Within ωB97X-D3(BJ), gaseous MoCl5(hmds)⁻ (doublet, anion of: (bis(trimethylsilyl)amido)pentachloromolybdenum) is found to have a shortest distance from the central molybdenum atom to a ligand chlorine atom of 2.329 Å, a longest centre–ligand distance r_max(Mo–Cl) of 2.419 Å, a R_Mo–N of 1.895 Å, a θ_min(Cl–Mo–Cl) of 83 degrees, a widest Cl–Mo–Cl angle of 174 degrees and a smallest Cl–Mo–N bond angle of 86 degrees.